Calculated properties

rev-vdW-DF2 predicts that Pd in place of one Nb atom 0.7 Å below the Si-terminated NbSi2(10-12) surface has a height h of Pd above the top atoms of the bare surface of -0.99 Å, a Pd off-centering distance of 0.24 Å, a shortest Pd–Si distance of 2.43 Å, a Bader charge of the palladium atom of -0.66 e and a largest atomic displacement in the host lattice of 0.78 Å.